First-principles data

Q: What does G0W0@ωB97X-D3(BJ)//ωB97X-D3(BJ) give for gaseous Hf(vinyl)Cl3 (name: trichloro(vinyl)hafnium) (remark: not checked against measurements)?
A: The binding energy of occupied level 1 (counted from the highest, with levels of like energy grouped) is 10.7 eV, the binding energy of occupied level 2 (counted from the highest, with levels of like energy grouped) is 10.8 eV, the binding energy of occupied level 3 (counted from the highest, with levels of like energy grouped) is 11.9 eV, the binding energy of occupied level 4 (counted from the highest, with levels of like energy grouped) is 12.3 eV, the binding energy of occupied level 5 (counted from the highest, with levels of like energy grouped) is 12.7 eV and the binding energy of occupied level 6 (counted from the highest, with levels of like energy grouped) is 13.3 eV.

Task: estimate the r²SCAN+rVV10 result for calcium and niobium co-doped o-HfO₂ (Pbcn), dopant contents 3.12% Ca and 6.25% Nb of cation sites (unstressed, disorder represented by a single Hf₂₉Nb₂CaO₆₄ quasirandom cell).
Answer: effective coordination number of Nb 5.5, mean bond length of Nb 1.985 Å, effective coordination number of Hf 5.8, mean bond length of Hf 2.078 Å, effective coordination number of Ca 5.9 and mean bond length of Ca 2.258 Å

Q: What does rev-vdW-DF2//r²SCAN+rVV10 give for the removal of one surface atom as TiO2(g) on rearranged bare-surface C54-TiSi₂(001) with 3.8 O atoms per nm² adsorbed (simulation cell with a 1.57 nm² cross-section parallel to the surface) (remark: not checked against measurements; a rebuilt layer, which a real surface needn't reach; an upper bound)?
A: The removal energy (at the easiest site found, with any ligands taken from the surface) is 6.57 eV.

Q: What does rev-vdW-DF2 give for the reaction Ru(CH2CHCHCH2)(PhEt)* + O* → Ru(CH2CHCHCH)(PhEt)* + OH* on Ru(0001) precovered with 5.0 O per nm² (1.59 nm² cell, PhEt: ethylbenzene) (remark: this method missed its lab check on clean surfaces' barriers; the clean surface's cell may differ in width)?
A: The energy of the transition state less that on the clean surface, both relative to the gas is 1.22 eV.

Task: estimate the HSE06 on r²SCAN geometries result for an O atom (bonded to 1 Ga and 2 Zn at 1.82 to 1.97 Å) in non-crystalline In–Ga–Zn oxide with [In]:[Ga]:[Zn] = 1:3:6 (no defects, quench #8) (remark: such values missed their lab check; a learned potential made the glass).
Answer: quadrupole coupling C_Q of ¹⁷O 5.35 MHz

Task: estimate the DD-PBE0 on HSE06 geometries result for a defect pair of a vacant indium site and nitrogen on the phosphorus site in zinc-blende InP (space group F4̄3m) (charge -2, spin 1/2, about Cs symmetry, nucleus: In with 4 P at 2.55 to 2.58 Å, 2.55 Å from the atom with the most spin).
Answer: net spin on the atom (in its Voronoi cell) 0.003 electrons

Q: What does PBE0-D3(BJ)/SMD//B3LYP-D4 give for the aqueous reaction H5FO9Si6 (SMILES F[Si]12O[SiH]3O[SiH]4O[SiH](O3)O[SiH](O[SiH](O4)O1)O2) + H3PO4 → H8FO13PSi6 (SMILES O=P(O)(O)O[Si]1(F)O[SiH]2O[SiH]3O[SiH](O)O[SiH](O3)O[SiH](O2)O1) (solutes in molecular (undissociated) form, 1 M in pure water, implicit solvation only) (remark: checked against only a few measurements)?
A: The Gibbs energy of reaction at 25 °C is 18.9 kJ/mol.

Q: What does HSE06 on r²SCAN geometries give for an O atom (bonded to 3 Ga; 2.65 Å from the defect) at an O vacancy holding two H (charge 0; as two H on metals; the missing O was bonded to 3 Ga; nearest metals Ga at 1.9 Å, Ga at 2.2 Å, Ga at 2.6 Å, Ga at 2.7 Å and Ga at 2.9 Å) in amorphous form of Ga₂O₃ (remark: such values missed their lab check; a learned potential made the glass)?
A: The quadrupole coupling C_Q of ¹⁷O is 4.75 MHz.